First-principles data

compound & system & method & remark & defect-induced Ge 2p core-level binding-energy shift without final-state effects, for an individual atom 3.9 Å from the defect centre [eV] & defect-induced Si 2p core-level binding-energy shift without final-state effects, for an individual atom 4.0 Å from the defect centre [eV] & initial-state contribution to the defect-induced Ge 2p binding-energy shift ΔE_B, averaged over 3 atoms at a distance of 4.0 Å from the defect center [eV] & defect-induced Ge 2p core-level binding-energy shift without final-state effects, for an individual atom 4.4 Å from the defect centre [eV] \\
\hline
Si0.5Ge0.5 biaxially strained to match the underlying Si(001) substrate & Ge vacancy (charge 0; 7.8 Å into the Si0.5Ge0.5 from the interface; nearest its centre are Si at 2.0 Å, Si at 2.0 Å and Ge at 2.1 Å) in a stack & PBEsol on HSE06 geometries & atoms' shifts narrowly missed their lab check; one small model of the interface & -0.07 & -0.10 & -0.09 & -0.03 \\